Calculations on an In atom (bonded to 5 O and 1 H; to 6 O without the defect; 2.16 Å from the defect) at an O vacancy holding two H (charge +2; as one H on metal and a hydroxyl; the missing O was bonded to 3 In and 1 Zn; nearest metals Zn at 1.7 Å, In at 2.2 Å, In at 2.3 Å, In at 2.5 Å and Zn at 3.0 Å) in amorphous InGaZnO4 with LAK on r2SCAN geometries (remark: such values missed their lab check, which had only other elements; a learned potential made the glass) yield a ¹¹⁵In quadrupolar coupling constant C_Q of -197 MHz.